Calculated properties

Formula; Space group; Case; Theory; Remark; Result
L10 FePd(110) slab; P4/mmm; 5.7 Å thin film; AM05; -; work function 4.39 eV
LaI3; R-3; two-dimensional (2D) nanosheet, number of layers: 1; r2SCAN+D3(BJ); -; ionization potential 7.15 eV
NiSi; Pmmn; (010) surface, 11.5 Å film; vdW-DF2; -; surface energy 1.09 J/m²
FeNbSe4; P-6m2; Co at the Fe position, site fraction 1/4; rev-vdW-DF2; -; "density of states within about 0.4 eV of the Fermi level 0.691 states/eV per atom; spin polarisation near the Fermi level -14.83 %; net spin moment of the cell 4.78 μB; largest spin moment on one atom 1.599 μB"
CrTaSe4; Pmn21; -; rev-vdW-DF2; -; "lattice constant a 3.500 Å; lattice constant b 5.991 Å; lattice constant c 12.45 Å; density 6.983 g/cm³; mean distance to the nearest neighbour 2.516 Å; mean spacing of the layers 6.223 Å"
CdI2-type MgCl2; -; neutral Mg-site vacancy, Mg-rich environment, 27 atoms per supercell; PBE+D3(BJ); -; formation energy 7.91 eV
ordered BaSe1.5S0.5; Pc; -; WC; -; energy of mixing from BaSe2 and BaS2 in the C2/c structure 13.97 meV/atom
YCu4Al8; Immm; -; DFT-PBEsol; -; density of states within about 0.4 eV of the Fermi level 0.269 states/eV per atom
NbS2; P63/mmc; two-dimensional (2D) nanosheet, number of layers: 1; PBE+D3(BJ); -; work function 6.06 eV
HfSSe; Cm; two-dimensional (2D) nanosheet, number of layers: 1; DFT-PBE; -; computed smallest direct gap 1.116 eV
Ga2AlAs3(100) slab; I-4m2; 6.1 Å thin film; PET-MAD-S 1.6 (machine-learned potential); -; surface energy 0.78 J/m²
BaS2(001) slab; Cmcm; 9.0 Å thin film; PBE+D3(BJ); -; surface energy 0.53 J/m²
rutile SnO2; P42/mnm; neutral O vacancy, 24-atom cell, O-rich; DFT-PBE; doubtful: it includes the strain energy of another functional's geometry; formation energy 3.88 eV
Ba2NaAgCu2O4; P-1; -; DFT-PBE; -; "density 5.243 g/cm³; mean distance to the nearest neighbour 2.059 Å; lattice constant a 5.532 Å; mean distance from Ag to its 2 nearest neighbours 2.108 Å; mean distance from Na to its 2 nearest neighbours 2.325 Å"
GeSi3C3Sn; P3m1; neutral C-site vacancy (next to 3 Si and 1 Sn), 32-atom supercell; DFT-PBEsol; -; density of states within about 0.4 eV of the Fermi level 0.201 states/eV per atom
Cd3SeS2; Imm2; (100) surface, 8.4 Å film; DFT-r2SCAN; -; ionization potential 6.17 eV
Lu2LaYB16; Pm; -; DFT-PBE; doubtful: it includes the strain energy of another functional's geometry; energy of mixing from LuLaB8 and LuYB8 in the Pmc21 structure 2.030 meV/atom
Al3B2P5; Cm; S at the P position (next to 1 Al and 3 B), site fraction 1/15; MACE-MPA-0+D3(BJ) (machine-learned potential); -; substitution energy -0.58 eV
B1 MgS; -; neutral interstitial S, 32-atom supercell; DFT-PBE; -; "computed widest gap near the Fermi level 2.462 eV; computed gap between filled and empty levels 2.462 eV"
Si4Ge3C; P3m1; -; AM05; -; computed band gap 0.00 eV
Mn3FeTe4; P-3m1; -; DFT-PBEsol; -; "lattice constant a 4.098 Å; lattice constant c 10.87 Å; density 7.678 g/cm³; mean distance to the nearest neighbour 2.668 Å; shortest distance between two atoms 2.596 Å"
MnFe6; C2/m; -; MACE-MPA-0 (machine-learned potential); -; formation energy 0.09 eV per atom
InGa5P6; P3m1; Zn at the Ga position (site 1 of 5), 20% Zn doping; DFT-PBE; -; "lattice constant a 3.919 Å; lattice constant c 19.53 Å; mean distance from the doped site to its 4 nearest neighbours 2.396 Å; change in volume per atom -0.426 %"
LaIr3Ge2; P6/mmm; Ba at the La position, site fraction 1/6; DFT-PBEsol; -; "lattice constant a 5.646 Å; lattice constant c 3.806 Å; mean distance from the doped site to its 20 nearest neighbours 3.433 Å; change in volume per atom 0.653 %"